Simulation summary

| crystal | symmetry | functional | DOS within ~0.4 eV of EF [states/eV per atom] |
|---|---|---|---|
| tetragonal Ca1 Hf1 Ni2 | P4/mmm | SCAN | 0.605 |